Computed values

formula & space group & case & method & net spin on the atom (in its Voronoi cell) [electrons] & net s spin on the atom (in its PAW sphere) [electrons] & net p spin on the atom (in its PAW sphere) [electrons] & net d spin on the atom (in its PAW sphere) [electrons] \\
\hline
4H-SiC & P63mc & C on Si's site next to S on C's site, 4H polytype, charge +1, spin 1/2, on the hexagonal site of C and the quasi-cubic site of Si, about Cs symmetry, nucleus: Si with 4 C at 1.87 to 1.89 Å, 2.61 Å from the atom with the most spin, mean of 2 alike & HSE06 & 0.034 & 0.006 & 0.006 & 0.007 \\